First-principles data

## Cu(001) on TeO2(100) (paratellurite structure)
r²SCAN+rVV10 results
equilibrium interface separation deq: 1.81 Å

## Ni3Sn4(20-1) (C2/m) deposited on Fe(110) (Im-3m), coincidence cell 2
r²SCAN+rVV10 results
work of separation (WoS): 3.64 J/m2
minimum distance across the interface d_min: 2.40 Å
ΔΦ (Ni3Sn4 relative to Fe): -0.631 eV

## AlP(110) contacted by NiGe
r2SCAN results
interfacial energy γ: 1.25 J/m2

## LaAlO3(100) (Pm-3m)/Ba4As2O(001) (I4/mmm) heterojunction
r²SCAN+rVV10 with HSE06 band edges results
valence band offset ΔEv (positive if lower in Ba4As2O): -3.57 eV
conduction band offset ΔEc (positive if lower in Ba4As2O): 0.163 eV

## GeF2(100) (P2_12_12_1)/ZrO2(100) (Pca2_1) heterojunction
r²SCAN+rVV10 with HSE06 band edges results
valence band offset ΔEv (positive if lower in ZrO2): 1.66 eV
conduction band offset ΔEc (positive if lower in ZrO2): 1.30 eV

## F-43m NiMnSb(110) on P63/mcm Sc5Si3(10-10)
r²SCAN+rVV10 results
work of separation (WoS): 2.61 J/m2
minimum distance across the interface d_min: 2.62 Å
ΔΦ (NiMnSb relative to Sc5Si3): 1.41 eV

## Nb(100) (Im-3m) deposited on ScAlN2(010) (Pmc2_1) [wurtzite (10-10)]
r²SCAN+rVV10 results
minimum distance across the interface d_min: 2.08 Å
interface dipole (ID): 1.67 eV

## RbF(100) (Fm-3m) deposited on BaTiO3(11-20) (R3m)
r²SCAN+rVV10 results
work of separation (WoS): 0.394 J/m2
minimum distance across the interface d_min: 2.59 Å
interface dipole (ID): -1.95 eV

## AuBa on amorphous SiO2
r²SCAN with HSE06 band edges results
remark: a learned potential made the glass; doubtful
Schottky barrier Φp: 6.32 eV

## Nb2GaC(0001) (P6_3/mmc) deposited on Sr3P2O8(0001) (R-3m)
r²SCAN+rVV10 results
minimum distance across the interface d_min: 3.02 Å
interface dipole (ID): 2.44 eV

## HfW2(111) (Fd-3m) deposited on CsICl2(01-12) (R-3m)
r²SCAN+rVV10 results
remark: this method failed a lab check: work of separation
work of separation (WoS): 2.62 J/m2

## RuGa2(010) (Fddd) deposited on Ca2Ge(100) (Pnma)
r²SCAN+rVV10 results
work of separation (WoS): 1.99 J/m2
minimum distance across the interface d_min: 2.61 Å
interface dipole (ID): 2.89 eV